DFT results

Within r2SCAN meta-GGA, VAs [Cmcm] is found to have a bulk modulus of 108 GPa.
VWCoIr [Pmmm] was studied in r2SCAN meta-GGA, where its bulk modulus equals 272 GPa.
LaCuIn [P-62m] was studied in r2SCAN meta-GGA, where its bulk modulus equals 66 GPa.
Within r2SCAN meta-GGA, IrSe2F [C2/m] is found to have a bulk modulus of 79 GPa.
Within r2SCAN meta-GGA, Mg6AgGa5 [Cmmm] is found to have a bulk modulus of 57 GPa.
YHfNi2Al4 [Amm2] was studied in r2SCAN meta-GGA, where its bulk modulus equals 121 GPa.
LiAlCl4 [P2_1/c] was studied in r2SCAN meta-GGA, where its bulk modulus equals 10 GPa.
Within r2SCAN meta-GGA, Pt4AuZn5 [P4/mmm] is found to have a bulk modulus of 178 GPa.
Within r2SCAN meta-GGA, HfZr2Ru3 [P-3m1] is found to have a bulk modulus of 198 GPa.
Within r2SCAN meta-GGA, Y3BC3 [Cmcm] is found to have a bulk modulus of 122 GPa.
YIr2GaSi [P4/nmm] was studied in r2SCAN meta-GGA, where its bulk modulus equals 178 GPa.
Nb5AlSn2 [I4/mcm] was studied in r2SCAN meta-GGA, where its bulk modulus equals 166 GPa.
Within r2SCAN meta-GGA, Sr2MgAg3Zn4 [P-4m2] is found to have a bulk modulus of 52 GPa.
Within r²SCAN+rVV10, Ba2GeTe2S2 [P2_1/m] is found to have a bulk modulus of 32 GPa.
Within r2SCAN meta-GGA, ScAsO3 [R3m] is found to have a bulk modulus of 93 GPa.
H5As3O10 [P-1] was studied in r²SCAN+rVV10, where its bulk modulus equals 32 GPa.
Within r2SCAN meta-GGA, Ca2ScRhO6 [P2_1/c] is found to have a bulk modulus of 167 GPa.
Ca2PdF6 [Cmce] was studied in r2SCAN meta-GGA, where its bulk modulus equals 86 GPa.
Within r2SCAN meta-GGA, YPtGe [Pnma] is found to have a bulk modulus of 131 GPa.
Ti3Cu4Si6 [I4/mmm] was studied in r2SCAN meta-GGA, where its bulk modulus equals 144 GPa.
CaAuZn2Sn [I4mm] was studied in r2SCAN meta-GGA, where its bulk modulus equals 68 GPa.
Ba5VN5 [C2/m] was studied in r²SCAN+rVV10, where its bulk modulus equals 32 GPa.
Within r2SCAN meta-GGA, AgReF6 [R-3] is found to have a bulk modulus of 15 GPa.
Within r2SCAN meta-GGA, CaScMg6 [P-6m2] is found to have a bulk modulus of 38 GPa.
Within r2SCAN meta-GGA, Sc3AgAl3Sn2 [P-62m] is found to have a bulk modulus of 85 GPa.
Zr4Co3Ge [Pm] was studied in r2SCAN meta-GGA, where its bulk modulus equals 124 GPa.
Within r2SCAN meta-GGA, RhPtCuAl [F-43m] is found to have a bulk modulus of 217 GPa.
K3P11 [Pbcn] was studied in r²SCAN+rVV10, where its bulk modulus equals 16 GPa.
Ca3CuGa3Ge2 [P-62m] was studied in r2SCAN meta-GGA, where its bulk modulus equals 62 GPa.
Zr2Ru3Si4 [C2/c] was studied in r2SCAN meta-GGA, where its bulk modulus equals 207 GPa.
Within r²SCAN+U, RbU(BO3)2 [R-3] is found to have a bulk modulus of 43 GPa.
W5N6 [P6_3/mcm] was studied in r2SCAN meta-GGA, where its bulk modulus equals 353 GPa.